hydrogen-passivated (2×1) reconstruction of the silicon (001) surface, outside the reaction site, reaction SiCl2(g) → SiCl2* (addition to dangling bonds; the Si atom bridges the two sites) at the two atoms of one dimer (bare Si and bare Si), slab model with a 2.36 nm² lateral cell by HSE06-D3(BJ)//r2SCAN+rVV10 with a CCSD(T) cluster correction (remark: not checked against measurements; one of the step's bonds has already formed) → pre-reaction adsorption energy, negative when bound -2.04 eV
H-terminated Ge(100)-(2×1) (one H per dimer atom), etch step (*Ge)2(*GeH)GeH + MeOH(g) → (*Ge)2(*GeH)Ge(OCH3) + H2(g) (MeOH replacing H), simulation box with 1.28 nm² in-plane area by RPBE//r2SCAN+rVV10 (remark: not checked against measurements) → initial-state adsorption energy E_ad (negative for binding) 0.18 eV, energy of reaction for infinitely separated reactants and products 0.16 eV, relative energy of the adsorbed product state (separated reactants = 0) 0.19 eV, desorption energy E_des of the volatile product -0.03 eV